Calculated properties

We ran PET-OMat-S (machine-learned potential) on W2MoGeC4 (space group P3m1) (-1% biaxial strain in the (11-20) plane) and found that its strain energy per atom is 2.346 meV atom⁻¹ and its mean biaxial stress (tension positive) is -2.819 GPa.
When tetragonal YAu₂Si₂ (space group I4/mmm, tetragonal) (shear strain of +6.75% between the [110] and [001] directions) is calculated with r2SCAN, the min. optical phonon freq. at Γ (imag. as negative) is 45.91 cm-1.
When orthorhombic Mg₂MoO₅ (space group Cmcm, orthorhombic) is calculated with PBEsol (remark: without LO-TO splitting), the highest-frequency Γ mode without LO–TO splitting is 842 cm-1.
We ran r2SCAN on monoclinic Ba₂MgCdAu₄Zn₄ (space group C2/m, monoclinic) and found that its density ρ is 8.931 g cm⁻³, its average nearest-neighbour interatomic distance is 2.819 Å, its unit-cell parameter a is 17.10 Å, its lattice parameter b is 4.526 Å, its lattice constant c is 7.894 Å and its angle between the a and c axes of the conventional cell is 117.2 deg.
When tetragonal AgIn₄AlSe₈ (space group P-42m, tetragonal) is calculated with r2SCAN+SOC, the volume per atom is 28.5 Å^3/atom.
We ran PET-OMAD-S (machine-learned potential) on monoclinic CsVOCl₄ (space group C2, monoclinic) and found that its shear modulus (VRH average) is 3.96 GPa, its VRH-averaged elastic modulus E is 10.24 GPa, its polycrystalline Poisson's ratio ν (Hill average) is 0.293, its longitudinal sound speed in the polycrystalline material is 2.124 km s⁻¹, its polycrystalline transverse sound velocity is 1.148 km s⁻¹ and its Debye temperature from elastic constants is 127.2 K.
When hexagonal SrPtCu₄ (space group P-6m2, hexagonal) is calculated with SCAN, the computed band-gap energy is 0.00 eV.
We ran non-SCC DFTB (tight binding) on trigonal SiC (space group P3m1, trigonal) (-1.5% [11-20] uniaxial strain) and found that its strain energy per atom is 3.436 meV atom⁻¹ and its uniaxial normal stress (compression negative) is -7.081 GPa.
We ran OFR2 on orthorhombic Si₂GeSn (space group Fmm2, orthorhombic) (+1% [001] uniaxial strain) and found that its volume per atom is 25.2 Å^3/atom.
When hexagonal Ca₂SrI₆ (space group P-62m, hexagonal) is calculated with HSE06, the computed band-gap energy is 4.07 eV.
We ran HSE06 on trigonal Ge₂O (space group P-3m1, trigonal) (remark: without LO-TO splitting) and found that its highest-frequency Γ mode without LO–TO splitting is 239 cm-1.
We ran mBEEF on hexagonal TaS (space group P6₃/mmc, hexagonal) and found that its formation energy is -0.59 eV atom⁻¹.
We ran PBEsol on trigonal Li₂BaSe₂ (space group P-3m1, trigonal) and found that its B0 is 36 GPa.
When orthorhombic Y₄AsBiSb₂ (space group Cmmm, orthorhombic) is calculated with r2SCAN+SOC, the density of states within about 0.2 eV of the Fermi energy is 0.136 states/eV per atom.
We ran WC on cubic W₂CrFe (space group Fm-3m, cubic) and found that its largest local spin magnetic moment μ_spin is 0.000 Bohr magnetons.
We ran r2SCAN on trigonal In₄P₂BiSb (space group P3m1, trigonal) and found that its min. optical phonon freq. at Γ (imag. as negative) is 23.70 cm-1.